At the DFT-PBEsol level, Mg2Hg3S5 (Imm2) shows a me* of 0.11 mₑ.
According to DFT-PBEsol, NaSi (sodium monosilicide) (C2/c) (biaxial ε∥ = +1.6%, (001) plane) has a me* of 0.29 mₑ.
At the RPBE level, BeGeF4 (Pnma) shows a me* of 0.99 mₑ.
According to DFT-PBEsol, Zn₂CdS₂Se (P3m1) (lattice parameters set to MgZn₂S₂Se values) has a me* of 0.13 mₑ.
At the DFT-PBE level, GaCuAsCl (I2₁2₁2₁) (biaxial ε∥ = -0.8%, (100) plane) (remark: doubtful: the gap is so narrow that the bands may be inverted) shows a me* of 0.08 mₑ.
At the DFT-PBE level, TiCs₂Ge₃O₉ (P6₃/m) (biaxial ε∥ = -1.5%, (0001) plane) shows a me* of 0.88 mₑ.
According to DFT-r2SCAN, KLiNb2O6 (C2) (remark: doubtful) has a me* of 2.87 mₑ.
According to DFT-r2SCAN, SnGe₃O₈ (P2) (uniaxial strain ∥ [001]: +2%, transverse dimensions constant) has a me* of 0.21 mₑ.
According to DFT-PBE, MgZnO2 (P3m1) has a me* of 0.28 mₑ.
According to optB88-vdW, P₂Se₅ (diphosphorus pentaselenide) (Fdd2) (biaxial ε∥ = +1.2%, (100) plane) (remark: doubtful: the gap is so narrow that the bands may be inverted) has a me* of 0.67 mₑ.
According to DFT-PBEsol, CdBeSSe (R3m) has a me* of 0.15 mₑ.
At the PBE+D3(BJ) level, BiSeI (bismuth selenide iodide) (Pnma) (under uniaxial strain of -0.8% in the [010] direction) shows a me* of 0.26 mₑ.
According to GFN1-xTB (tight binding), a 2D sheet of tungsten molybdenum sulfide (WMoS₄) (in-plane strain: +1.5%, biaxial) has a me* of 0.46 mₑ.
According to DFT-PBEsol, lutetium tantalum niobium oxide (Lu₂TaNbO₈) (Immm) (uniaxial strain ∥ [001]: +2.4%, transverse dimensions constant) (remark: doubtful) has a me* of 0.99 mₑ.
At the DFT-PBEsol level, BaSnGe3O9 (P-6c2) (at 16 GPa) shows a me* of 0.40 mₑ.
According to DFT-PBE, SnSiO₄ (Cc) has a me* of 0.71 mₑ.
At the PBE+D3(BJ) level, Mo₄Te₃S₅ (Cm) shows a me* of 0.60 mₑ.
At the DFT (LDA) level, a 2D sheet of Ga₄N₃Cl₃ (εxx = +2%, other strain components zero, x ∥ shortest lattice vector) shows a me* of 0.33 mₑ.
At the GLLB-SC level, cadmium mercury sulfide (CdHgS₂) (Cm) (under uniaxial strain of +0.5% in the [100] direction) shows a me* of 0.10 mₑ.
At the DFT-PBE level, barium zirconium hafnium oxide (Ba₂ZrHfO₆) (P4/mmm) (lattice parameters set to Pb₂ZrHfO₆ values) shows a me* of 0.48 mₑ.
At the DFT-r2SCAN level, marcasite-type FeP2 (Pnnm) shows a me* of 1.27 mₑ.
At the DFT-PBE level, scandium aluminum bismuth oxide (Sc₂AlBiO₆) (R3) shows a me* of 0.91 mₑ.
At the optB86b-vdW+U level, cadmium tin sulfide (CdSnS₂) (R3m) (remark: doubtful) shows a me* of 0.62 mₑ.
According to LAK, tantalum vanadium oxide (Ta₃VO₁₀) (Pm) (remark: doubtful) has a me* of 2.93 mₑ.
At the DFT-r2SCAN level, Al₃Sc₂BN₆ (P3m1) shows a me* of 0.69 mₑ.
At the GFN1-xTB (tight binding) level, AlB₅N₆ (Cm) (biaxial ε∥ = +2.4%, (001) plane) shows a me* of 1.62 mₑ.
According to PBE+D3(BJ), SrC₂N₂Se₂ (C2/c) (under uniaxial strain of -1.2% in the [001] direction) (remark: doubtful) has a me* of 1.68 mₑ.
At the DFT-PBEsol level, rock salt rubidium iodide (1.5 GPa) shows a me* of 0.31 mₑ. Measurements on RbI (Fm-3m) at ambient pressure find an electron mass of 0.72 m_e (polaron mass, low temperature, cyclotron resonance).
At the DFT-r2SCAN level, strontium aluminum tin oxide (SrAl₂SnO₆) (I4̄2m) shows a me* of 0.37 mₑ.
According to SCAN, CdLi₂SiO₄ (C222₁) has a me* of 0.49 mₑ.
At the DFT-PBE level, NaCrO₂ (sodium chromium oxide) (C2/m) (remark: doubtful) shows a me* of 1.71 mₑ.
According to DFT-r2SCAN, lithium bismuth iodide (LiBiI₄) (Imma) (biaxial ε∥ = +1%, (001) plane) has a me* of 0.40 mₑ.